Calculations on an adatom of S on the S face on free-standing monolayer WSSe (Janus 2H) with rev-vdW-DF2 (remark: not checked against measurements) yield a formation energy when neutral (from α-S) of 1.18 eV.
With rev-vdW-DF2//r²SCAN+rVV10, we obtain for the reaction O-H* + WCl5 → O-WCl4* + HCl on OH-covered Cu₂O(100) (5.6 bridging OH per nm²), a model for native Cu oxide (simulation cell cross-section 1.43 nm²) (remark: r2SCAN+rVV10 missed its lab check on barriers; a lower, reacted state exists; an electron probably moves on adsorption; includes a rearrangement of the surface) an activation barrier (from the adsorbed state) of 0.39 eV.
With HSE06 on r²SCAN geometries, we obtain for an In atom (with a share of the trapped electrons; neighbours O at 2.14 and 2.43 Å; nearest metal Ga at 3.01 Å; 2.57 Å from the defect) at interstitial H (charge -1; as a hydroxyl; nearest metals Ga at 2.4 Å, Ga at 2.4 Å, In at 2.6 Å, In at 2.6 Å and Ga at 3.0 Å) in amorphous In-Ga-Zn-O (In:Ga:Zn = 1:3:2) (remark: such values missed their lab check, which had only other elements; a learned potential made the glass; it may ionize in a larger cell; metals trap two of the electrons, and in HSE06 such forms are almost never as stable as charge +1) a quadrupole coupling C_Q of ¹¹⁵In of -359 MHz and a field-gradient asymmetry η of 0.61.
With transition-state theory on HSE06-D3(BJ)//r²SCAN+rVV10 with a ωB97M-V cluster correction, we obtain for the etch step (*O)3Si(CH3) + H2O(g) → (*O)2Si(CH3)(OH) + *OH (H2O breaking the Si-O back bond) on amorphous SiO₂ with 4.1 × 10¹⁴ Si-CH₃ groups/cm² (Si site with initial Si-O bond lengths of 1.61, 1.64 and 1.66 Å and Si-C of 1.84 Å, cleavage of the 1.66 Å bond, 1.45 nm² surface cell) (remark: r2SCAN+rVV10 missed its lab check on barriers; may include the release of crowding strain; one patch of a glass that a learned potential made; one site of one small amorphous model) a log10 of the rate of crossing the barrier in s⁻¹ (from the gas at 1 Torr, per free site, 25 °C) of -18.9, a log10 of the rate of crossing the barrier in s⁻¹ (from the gas at 1 Torr, per free site, 250 °C) of -9.7, a log10 of the rate of crossing the barrier in s⁻¹ (from the gas at 1 Torr, per free site, 600 °C) of -4.7, a log10 of the rate constant of crossing the barrier in s⁻¹ (from the adsorbed state, 25 °C) of -15.3, a log10 of the rate constant of crossing the barrier in s⁻¹ (from the adsorbed state, 250 °C) of -3.8 and a log10 of the rate constant of crossing the barrier in s⁻¹ (from the adsorbed state, 600 °C) of 2.3.
Calculations on c-[C(C)CHCHCHCH]* → CHCHCHCHCC* on Mo(110) with r²SCAN+rVV10//rev-vdW-DF2 (remark: not checked against measurements) yield a reaction energy (each species adsorbed separately) of -0.65 eV.
Calculations on the reaction Mo(C6H6)2 → C12H11Mo* + H* (by C-H scission, on the surface's metal atoms) at a full inhibitor layer of acetic acid (bound by AcOH → C2H3O2* + ½ H2; 5.6 per nm²) on TiN(100) (clean surface) (surface cell area 1.78 nm², p = 10 Pa) with transition-state theory on optB88-vdW//r²SCAN+rVV10 (remark: not checked against measurements; from a constrained structure, not a true saddle; with estimated vibrations) yield a log10 of the rate constant of the reaction from the adsorbed state in s⁻¹ (250 °C) of -30.0.
With HSE06, we obtain for a Ge dangling bond (O_3≡Ge•) near the nitrided GeO₂/Ge(001) interface (a-GeO₂ side of interface 1, d = 5.1 Å) (remark: one site in one model; this method missed its lab check) an isotropic Ge-73 hyperfine coupling of the atom with the most spin (charge state 0) of -604.0 MHz.
Calculations on an As dangling bond (backed by one As, one Ga and one In) with added H near the interface of Al2O3 on As-terminated In0.5Ga0.5As(001) (0.9 Å into the In₀.₅Ga₀.₅As from its upper (001) interface with Al₂O₃, arsenic-terminated (interface 1)) with r2SCAN (remark: one site in one model; one charge is only metastable; a lower structure may be missing; includes a wider rearrangement of the stack; the defect moves or rebonds away from this site; the same calculation in HSE06 missed its lab check) yield a transition level above valence band of In0.5Ga0.5As (0/-2) of 0.33 eV and a transition level above valence band of In0.5Ga0.5As (-1/-2) of -0.18 eV.
With CCSD(T)//PBE0-D3(BJ), we obtain for the gas-phase reaction SiF3(NC4H8) → SiF3 + NC4H8 (NC4H8: pyrrolidino) (remark: not checked against measurements) a bond dissociation enthalpy at 298 K of 440.7 kJ/mol.
Calculations on a substitutional K atom in cubic diamond (C) (defect density 1e20 cm-3, +1 charge state, 2 unpaired spins, electron-phonon scattering not included) with PBEsol (partly with r²SCAN force constants) + T-matrix and Boltzmann transport (remark: the same calculation in r2SCAN missed its lab check on dopants that give free carriers; leaves out scattering by the defect's spin or reorientation; from a small supercell, whose images affect the defect strongly; rough, as it relaxed to another structure than r2SCAN's; that move may be an artifact of one k-point; rough, as its distortion may be an artifact of one k-point) yield a lattice thermal conductivity at 300 K (free paths limited by boundaries to 20 nm) of 60.6 W/(m K), a lattice thermal conductivity at 300 K (free paths limited by boundaries to 100 nm) of 151 W/(m K) and a lattice thermal conductivity at 300 K (free paths limited by boundaries to 1000 nm) of 266 W/(m K).
With ωB97M-V/SMD//B3LYP-D4 with no outer waters and a literature proton hydration energy, we obtain for the aqueous acid–base equilibrium [WO₂(C₂H₄NO₂)(OH)(H₂O)] ⇌ H⁺ + [WO₂(C₂H₄NO₂)(OH)₂]⁻ (ligand, in any protonation state: glycinate) (remark: this method missed its lab check; the method's mean absolute error on like measurements is 4.1 log units) a pKa at 25 °C of 0.3 and a standard Gibbs energy of reaction at 25 °C of 2.0 kJ/mol.
With PBEsol on HSE06 geometries, we obtain for interstitial H (charge -1; 0.6 Å into the amorphous SiO2 from the interface; nearest its centre are H at 0.0 Å, Si at 1.5 Å and O at 2.3 Å) in a stack of SiO₂/Si(111) (remark: atoms' shifts narrowly missed their lab check; one small model of the interface) an initial-state Si 2p binding-energy shift caused by the defect (one atom 1.5 Å from the defect's centre) of -0.83 eV, an initial-state O 1s binding-energy shift caused by the defect (one atom 2.3 Å from the defect's centre) of -1.15 eV, an initial-state Si 2p binding-energy shift caused by the defect (one atom 2.5 Å from the defect's centre, the lower in value of 2 sorts there) of -1.03 eV, an initial-state Si 2p binding-energy shift caused by the defect (one atom 2.5 Å from the defect's centre, the higher in value of 2 sorts there) of -0.63 eV, an initial-state O 1s binding-energy shift caused by the defect (one atom 2.6 Å from the defect's centre) of -0.33 eV and an initial-state O 1s binding-energy shift caused by the defect (one atom 2.7 Å from the defect's centre) of -0.50 eV.